DFT results

In₆TeS₂Se₃ [Cm], neutral antisite Te on the S sublattice (TeS) (site 2 of 2), 36-atom cell, chemical potentials of the pure elements by LDA (remark: doubtful: it includes the strain energy of another functional's geometry) -> energy of formation 0.58 eV
Zr₂Ge [I4/mcm] by PBEsol -> ΔEf -0.81 eV per atom
AlNi₂Nb(110) surface [P4/mmm], t_film = 13.7 Å by r²SCAN+rVV10 -> surface energy σ 2.39 J m⁻²
In2Al2PAs3 [Pmm2], Ge substituting for P, 1 in 4 by HSE06 -> calculated largest energy gap near the Fermi level 1.463 eV, calculated occupied-unoccupied gap 0.000 eV
Ir₃Zr₅ [P6₃/mcm] by r²SCAN -> average DOS within approximately ±0.4 eV of the Fermi level 0.816 states/eV per atom
Rb₂H₂Te [C2/c] by PBEsol -> Hill shear modulus 4.28 GPa, VRH-averaged elastic modulus E 11.55 GPa, Hill-averaged Poisson ratio 0.350, isotropic aggregate VP 2.351 km s⁻¹, vt (polycrystal) 1.130 km s⁻¹
Cu₃NiCo [I4mm] by LDA (remark: doubtful: it includes the strain energy of another functional's geometry) -> ΔEf 0.13 eV per atom
PuOsB4 [Cmmm], Co substituting for Os, 1 in 4 by LDA (remark: not the ground state; doubtful: it includes the strain energy of another functional's geometry) -> ΔE_sub -0.14 eV
AlPd₃Sr₂Si₄ [P4̄m2] by r²SCAN -> average DOS within approximately ±0.4 eV of the Fermi level 0.352 states/eV per atom
A15 PdV₃ [Pm3̄n], Nb substitutional on Pd (Nb(Pd)), site fraction 1/8 by PBEsol -> ΔE_sub 0.68 eV
Ba₅Ge₂Bi [I4/mcm], neutral native Ba interstitial (Baᵢ), 32-atom cell, chemical potentials of the pure elements by PBEsol -> energy of formation 1.32 eV
CoRu₃WSi₅(110) surface [P4mm], t_film = 8.2 Å by SG4 -> average DOS within approximately ±0.2 eV of the Fermi level 0.536 states/eV per atom
Cu₃Mn₃Se₈ [R3̄m], neutral Cu-site vacancy (VCu) (6-fold site), 28-atom supercell by PBEsol+DMFT -> maximum long-time d-shell magnetic moment in the paramagnetic phase 3.266 μ_B, maximum equal-time d-shell moment 3.492 μ_B
MnNb₃Se₆ [P6₃22], Ti substitutional on Nb (TiNb) (site 2 of 2), site fraction 1/12 by r²SCAN (remark: doubtful: the average over energy may be far from the value at the Fermi level itself, and can even change the other way) -> spin polarization near the Fermi level 44.73 %
GaMn₃ [P2₁/m], Al substitutional on Ga (AlGa), site fraction 1/8 by PBEsol (remark: doubtful: the cells may be in different spin or electronic states, so their differences needn't come from the stated change) -> net spin magnetisation per cell 0.149 μ_B
InPt₃Sr₂Ge₄ [P4̄m2], neutral Pt-site vacancy (VPt) (5-fold site), 30-atom supercell by HSE12 -> average DOS within approximately ±0.4 eV of the Fermi level 0.320 states/eV per atom
BiIn₅ [R32], neutral O at an interstitial site (Oᵢ), 24-atom supercell by PBEsol (remark: doubtful: the cells may differ in a second way, such as a distortion that only some of them made, so their differences needn't come from the stated change) -> average DOS within approximately ±0.4 eV of the Fermi level 0.466 states/eV per atom
K3OBr [P4/mbm], (100) surface, 10.9 Å film by PBEsol -> VBM depth below vacuum 1.68 eV
RuCoCu2Al6 [P3m1], (11-20) surface, 8.2 Å film by PBEsol -> electron work function 4.63 eV
Fe5Pt2PdNi2 [Pmmm], (110) surface, 8.5 Å film by HSE06 (remark: doubtful: the cells may be in different spin or electronic states, so their differences needn't come from the stated change) -> net magnetization 1.87 μB per atom
Al₂In₅Sb₇ [Imm2], Sn substitutional on Sb (SnSb) (site 3 of 4), site fraction 1/14 by SevenNet-0+D3(BJ) (machine-learned potential) -> ΔE_sub 0.32 eV
CaPtZnAl2 [I4mm], Au substituting for Zn, 1 in 9 by HSE06 -> ΔE_sub -0.88 eV
ordered SnS₁.₆Se₀.₄ [P3̄m1], Ge substitutional on Sn (GeSn) (site 1 of 3), site fraction 1/15 by rVV10 -> ΔE_sub 0.85 eV
ScMg₇ [Fm3̄m] by HSE06 -> average DOS within approximately ±0.4 eV of the Fermi level 0.603 states/eV per atom
Rb2Ag2ZrS2Se2 [C2], La substituting for Zr, 1 in 4 by r²SCAN+SOC (remark: doubtful: it includes the strain energy of another functional's geometry) -> ΔE_sub 1.64 eV
Ga₃N₂P [P3m1], In substitutional on Ga (InGa) (next to 1 N), site fraction 1/12 by BEEF-vdW (remark: doubtful: it includes the strain energy of another functional's geometry) -> ΔE_sub 1.73 eV
Ca₂PF(010) surface [Pmmn], t_film = 8.5 Å by HSE06 -> calculated Eg^dir 0.786 eV
MnSn [P6/mmm], (10-10) surface, 12.3 Å film by r²SCAN -> net magnetization 1.57 μB per atom
Mg8Ga2SnPb [I4/mmm] by r²SCAN -> vt (polycrystal) 2.726 km s⁻¹, Debye temperature from elastic wave velocities 311.4 K
SnAgLa₃Se₇ [P6₃], As substitutional on Se (AsSe) (site 2 of 3), site fraction 1/14 by M08-SO (remark: doubtful: the run may have ended in a false, metastable or unconverged electronic or spin state) -> calculated largest energy gap near the Fermi level 0.648 eV, calculated occupied-unoccupied gap 0.000 eV, net spin magnetisation per cell 0.000 μ_B, maximum atom-resolved spin moment 0.000 μ_B
trigonal selenium, substitutional Ge (GeSe), x_Ge = 5.56% by r²SCAN+rVV10 -> length of lattice vector c 5.060 Å, avg. dopant–NN distance (2 neighbors) 2.485 Å, per-atom volume change ΔV/V0 -5.418 %
ordered InGa₀.₅Al₀.₅Se₃ [C2/c] by HISS -> calculated Eg^dir 1.802 eV